DFT results

At the r2SCAN+rVV10 level, Sc$_2$Mo in P4/nmm, no. 129 shows a middle principal plasma frequency normalised by the highest of 1, a total solar absorptance of a smooth, flat surface of 42 %, a visible light transmittance of a film 10 nm thick of 26 %, a −ε$_1$/ε$_2$ at 633 nm of 0.01, a reflectivity at 633 nm of 52 % and a polarization contrast in reflectance at 633 nm of 6 points.
At the r2SCAN+rVV10 level, LaIrIn4 in Cmcm shows a middle principal plasma frequency normalised by the highest of 0.79, a total solar absorptance of a smooth, flat surface of 38 %, a visible light transmittance of a film 200 nm thick of 0.00 %, a −ε$_1$/ε$_2$ at 555 nm of 0.15, a reflectivity at 555 nm of 55 % and a polarization contrast in reflectance at 555 nm of 3 points.
At the r2SCAN+rVV10 level, Sn4Se4Br in P-3m1 shows a middle principal plasma frequency normalised by the highest of 1, a total solar absorptance of a smooth, flat surface of 64 %, a visible light transmittance of a film 10 nm thick of 37 %, a −ε$_1$/ε$_2$ at 633 nm of 0.00, a reflectivity at 633 nm of 37 % and a polarization contrast in reflectance at 633 nm of 3 points.
At the r2SCAN level, Ca$_2$Cu$_3$Ga$_6$ in P$\bar{6}$2m, no. 189 shows a middle principal plasma frequency normalised by the highest of 0.63, a total solar absorptance of a smooth, flat surface of 34 %, a visible light transmittance of a film 10 nm thick of 24 %, a −ε$_1$/ε$_2$ at 633 nm of 0.44, a reflectivity at 633 nm of 64 % and a polarization contrast in reflectance at 633 nm of 1 points.
At the r2SCAN level, Sc$_8$C$_3$N in R$\bar{3}$m, no. 166 shows a middle principal plasma frequency normalised by the highest of 1, a total solar absorptance of a smooth, flat surface of 59 %, a visible light transmittance of a film 10 nm thick of 51 %, a −ε$_1$/ε$_2$ at 633 nm of 0.00, a reflectivity at 633 nm of 41 % and a polarization contrast in reflectance at 633 nm of 5 points.
At the r2SCAN+rVV10 level, Ti$_4$MoC$_4$N in R$\bar{3}$m, no. 166 shows a middle principal plasma frequency normalised by the highest of 1, a total solar absorptance of a smooth, flat surface of 47 %, a visible light transmittance of a film 10 nm thick of 38 %, a −ε$_1$/ε$_2$ at 1064 nm of 0.82, a reflectivity at 1064 nm of 72 % and a polarization contrast in reflectance at 1064 nm of 14 points.
At the r2SCAN level, Sc5Sb4S in I4/mmm shows a middle principal plasma frequency normalised by the highest of 1, a total solar absorptance of a smooth, flat surface of 57 %, a visible light transmittance of a film 10 nm thick of 31 %, a −ε$_1$/ε$_2$ at 633 nm of 0.00, a reflectivity at 633 nm of 42 % and a polarization contrast in reflectance at 633 nm of 0 points.
At the r2SCAN+rVV10 level, In$_4$SbTe$_3$ in Pm$\bar{3}$m, no. 221 shows a middle principal plasma frequency normalised by the highest of 1, a total solar absorptance of a smooth, flat surface of 42 %, a visible light transmittance of a film 10 nm thick of 23 %, a −ε$_1$/ε$_2$ at 633 nm of 0.00, a reflectivity at 633 nm of 50 % and a polarization contrast in reflectance at 633 nm of 0 points.